{"formula": "GeSi2", "sg": "C2/c", "case": "(001) slab, 12.9 Å film, hydrogen-capped", "xc": "BLYP", "EA [eV]": 3.49}
{"formula": "yttrium scandium aluminum nitride (YScAlN3)", "sg": "C2/m", "case": "(100) slab, 14.4 Å film", "xc": "DFT-LDA", "EA [eV]": 2.69}
{"formula": "rock-salt magnesium selenide", "sg": "Fm-3m", "case": "(001) slab, 10.9 Å film", "xc": "HSE06@PBE", "EA [eV]": 2.99}
{"formula": "zinc metasilicate", "sg": "C2/m", "case": "(001) slab, 16.6 Å film", "xc": "DFT (PBEsol)", "EA [eV]": 4.88}
{"formula": "Sb2Se3", "sg": "Pnma", "case": "sheet, 1 layer", "xc": "DFT-LDA", "EA [eV]": 4.67, "measured": "Sb2Se3 (Pnma): electron affinity 4.15 eV"}
{"formula": "BiSbSeTe2", "case": "2D slab", "xc": "DFT (PBE)", "remark": "doubtful", "EA [eV]": 4.85}
{"formula": "AlGa2SbAs2", "sg": "I-4m2", "case": "(100) slab, 8.2 Å film", "xc": "DFT (PBE)", "EA [eV]": 3.97}
{"formula": "WSeTe", "sg": "P-3m1", "case": "2D slab, 1 layer", "xc": "DFT-LDA", "remark": "doubtful", "EA [eV]": 4.05}
{"formula": "gamma-stannous fluoride", "sg": "P41212", "case": "(001) slab, 8.2 Å film", "xc": "HSE06 hybrid DFT", "EA [eV]": 1.77}
{"formula": "Sn2HfS5Se", "sg": "Cm", "case": "2D slab, 2 layers", "xc": "vdW-DF-cx", "remark": "doubtful", "EA [eV]": 5.74}
{"formula": "indium aluminum arsenide (In2AlAs3)", "sg": "I-4m2", "case": "(100) slab, 8.5 Å film", "xc": "HSE06@PBE", "EA [eV]": 3.78}
{"formula": "HfZrS4", "sg": "P2/m", "case": "sheet, 1 layer", "xc": "SCAN", "EA [eV]": 5.29}
{"formula": "antimony telluride", "sg": "R-3m", "case": "2D slab, 3 layers", "xc": "DFT-LDA", "EA [eV]": 4.61}
{"formula": "magnesium platinum oxide (Mg2Pt3O8)", "sg": "R-3m", "case": "(0001) slab, 9.7 Å film", "xc": "DFT (PBEsol)", "EA [eV]": 5.35}
{"formula": "ordered Ge0.5Si0.5O2", "sg": "Cmmm", "case": "(010) slab, 9.3 Å film", "xc": "rev-vdW-DF2", "EA [eV]": 5.93}
{"formula": "zirconia", "sg": "P42/nmc", "case": "(100) slab, 3.6 Å film", "xc": "DFT-LDA", "EA [eV]": 2.97, "measured": "ZrO2 (phase not stated): electron affinity 2.4 eV"}
{"formula": "lanthanum yttrium oxide", "sg": "C2/m", "case": "(001) slab, 11.4 Å film", "xc": "DFT-LDA", "EA [eV]": 1.78}
{"formula": "magnesium orthostannate", "sg": "Pbam", "case": "(010) slab, 14.7 Å film", "xc": "LAK", "EA [eV]": 3.29}
{"formula": "chromium tribromide", "sg": "R-3", "case": "2D slab, 1 layer", "xc": "SCAN", "EA [eV]": 4.56}
{"formula": "ordered GeSe0.5S0.5", "case": "2D slab", "xc": "HSEsol", "EA [eV]": 3.17}
{"formula": "Mg4S3Te", "sg": "P3m1", "case": "(11-20) surface, 4.2 Å film", "xc": "rSCAN", "EA [eV]": 3.03}
{"formula": "PbGeO2", "sg": "Pc", "case": "2D slab, 2 layers", "xc": "r²SCAN+rVV10", "EA [eV]": 2.47}
{"formula": "2H-tungsten ditelluride", "sg": "P63/mmc", "case": "2D slab, 1 layer", "xc": "r2SCAN meta-GGA", "EA [eV]": 3.57}
{"formula": "ordered In0.5Ga0.5S", "sg": "P63mc", "case": "2D slab, 1 layer", "xc": "RPBE+D3", "remark": "doubtful", "EA [eV]": 4.44}
{"formula": "MgSrSeTe", "sg": "R3m", "case": "(11-20) slab, 8.7 Å film", "xc": "DFT (PBE)", "EA [eV]": 2.75}
{"formula": "LiNbO3-type lithium tantalate", "case": "(11-20) slab, 7.7 Å film", "xc": "DFT (PBEsol)", "EA [eV]": 3.91}
{"formula": "lutetium oxide", "case": "thin (0001)-oriented layer, about 12 Å thick", "xc": "WC", "EA [eV]": 2.83}
{"formula": "indium gallium antimonide (InGa2Sb3)", "sg": "Cm", "case": "(010) slab, 13.5 Å film", "xc": "DFT (PBE)", "EA [eV]": 4.01}
{"formula": "α-tin monosulfide", "sg": "Pnma", "case": "(010) slab, 4.0 Å film", "xc": "DFT (PBE)", "EA [eV]": 3.81, "measured": "SnS (Pnma): electron affinity 3.65 eV (single crystal, 300 K, XPS and IPES)"}
{"formula": "ScGaAlN3", "sg": "I4mm", "case": "(110) surface, 8.6 Å film", "xc": "SCAN", "EA [eV]": 2.37}
{"formula": "tungsten disulfide", "case": "neutral W vacancy in a sheet, under +1.2% of biaxial strain in its plane, 36-atom cell", "xc": "DFT-LDA", "EA [eV]": 5.65}
{"formula": "strontium zinc antimonide (SrZn2Sb2)", "sg": "P-3m1", "case": "(10-11) slab, 6.9 Å film", "xc": "r²SCAN+D4", "EA [eV]": 3.66}